Computed values

crystal  symmetry  case  method  result
Ni6GeO8  Fm-3m  -  r2SCAN+U  calculated bandgap energy 3.56 eV
lanthanum fluoride  Pnma  -  a fit to the RPA's screening (on r2SCAN's bands)  screening parameter μ 1.44 Å⁻¹
Cu$_2$O$_3$Zn$_2$  I4$_1$/amd  -  DFT (r2SCAN)  magnetization M 0.00 μB per atom
N$_{12}$Ti$_7$V$_6$  R-3  -  DFT (r2SCAN)  enthalpy of formation -1.63 eV atom⁻¹
NaCl-type magnesium polonide  -  -  the relaxation of a second structure type (r2SCAN+rVV10)  calculated Kohn–Sham gap change on transformation to the zincblende phase 1.28 eV; volumetric change ΔV/V on adopting the sphalerite (B3) structure 27.8 %
cubic perovskite SrFeO3  Pm-3m  (210) surface  DFT (r2SCAN)  surface energy per unit area 1.22 J m-2
GaHfN2  P63mc  -  DFT (r2SCAN)  enthalpy of formation -0.87 eV atom⁻¹
Zn3AlCrN4  P1  -  DFT (r2SCAN)  ρ$_{calc}$ 5.27 g/cm3; E$_{hull}$ (compound itself excluded from the hull) 63 meV atom⁻¹; cohesive energy (E$_{coh}$) 3.93 eV atom⁻¹; DOS(E$_F$) 0.10 per eV per atom
CoFe$_2$Ir$_3$  Cmmm  -  DFT (r2SCAN)  enthalpy of formation -0.10 eV atom⁻¹
dicobalt nitride  Pnnm  -  DFT (r2SCAN)  enthalpy of formation 0.19 eV atom⁻¹
AlInSe$_3$  Cmc2$_1$  -  r2SCAN+rVV10  enthalpy of formation -0.84 eV atom⁻¹
Gd$_3$In$_5$O$_{12}$  P31m  -  DFT (r2SCAN)  spin-spiral energy gain over the lowest collinear state 0.0 meV per magnetic atom; spin-spiral rotation angle per unit length 0 ° per nm; canting angle from collinear alignment of the spin spiral's closest spins that rotate relative to each other 0.00 °
bismuth(III) oxide  P4$_1$2$_1$2  -  r2SCAN+rVV10  magnetization M 0.00 μB per atom
manganese(III) phosphate  C2/c  -  r2SCAN+U  bulk modulus K 90 GPa
Ni$_3$P$_4$W  C2/m  -  r2SCAN+rVV10  V/N 12.7 Å³/atom
Ba3Sc2GeV2AsO5  I4mm  -  DFT (r2SCAN)  bulk modulus K 87 GPa